DFT results

HNMe2 adsorbed on AlN(10-10), with one F on each top Al and one H on each top N, intact molecule, surface coverage 1.08 nm^-2; r2SCAN+rVV10; substrate deformation energy E_def,sub: 0.22 eV; ΔE_def of the adsorbate: 0.01 eV; ΔE_int of the deformed adsorbate and slab: -1.10 eV; nonlocal vdW term of the adsorption energy: -0.26 eV
HNMe2 adsorbed on α-cristobalite SiO2(101) with 4.9 Si-H per nm², intact molecule, surface coverage 0.61 nm^-2; r2SCAN+rVV10; substrate deformation energy E_def,sub: 0.54 eV; ΔE_def of the adsorbate: 0.01 eV; ΔE_int of the deformed adsorbate and slab: -0.98 eV; nonlocal vdW term of the adsorption energy: -0.21 eV